With PET-OMat-S (machine-learned potential), we obtain for Li6CoSn2 (P-62m) a mean atomic volume of 17.9 Å3/atom. With LDA, we obtain for MoZrN2 (P-6m2) a mean atomic volume of 10.5 Å3/atom.